DFT results

| compound | space group | functional | result |
|---|---|---|---|
| CsKTeCl6 | F-43m | PET-MAD-S 1.6 (machine-learned potential) | Hill-averaged shear modulus G_H 6.99 GPa; VRH-averaged elastic modulus E 17.73 GPa; single-crystal elastic constant C11 19.64 GPa; single-crystal elastic constant C12 9.33 GPa; single-crystal elastic constant C44 8.56 GPa; VRH Poisson's ratio 0.269 |
| SnSbF | P-6m2 | GGA-PBEsol | unit-cell parameter a 4.509 Å; cell parameter along the c axis 3.413 Å; density ρ 7.169 g cm⁻³; mean nearest-neighbour distance 2.773 Å |
| Hf5Nb3 | Pm | DFT-LDA | Hf-site bond length averaged over the 12 nearest neighbours 3.037 Å |
| SnMgO2 | P21/m | PBE+D3(BJ) | conduction-band effective mass 0.67 m_0 |